First-principles data

Q: What does r2SCAN + spin-orbit coupling give for half-Heusler HoPdBi (remark: The undoped crystal's own electrons and holes change the coefficient by 10 μV/K or more up to 10¹⁹ per cm³ at 300 K, up to 10²⁰ at 600 K and up to 10²⁰ at 900 K, and the second set's often at heavier doping and lower temperature too. Those values, of which some even have their sign reversed, hang on the gap, and on giving electrons and holes the same relaxation time. In the DFT code and without spin-orbit coupling, HSE06 gives these bands a gap of 0.15 eV)?
A: The undoped conductivity over relaxation time (300 K) is 0.80 ×10¹⁸ per Ω m s, the undoped conductivity over relaxation time (600 K) is 3.5 ×10¹⁸ per Ω m s and the undoped conductivity over relaxation time (900 K) is 7.7 ×10¹⁸ per Ω m s.